- NaFeF3 [Pnma]: r²SCAN+U lowest Γ-point optical phonon frequency across both magnetic orders 60 cm-1, spin-induced phonon frequency shift at the Gamma point 3 cm-1
- LiMnFeF6 [P321, trigonal]: r²SCAN+U lowest Γ-point optical phonon frequency across both magnetic orders 88 cm-1, spin-induced phonon frequency shift at the Gamma point 19 cm-1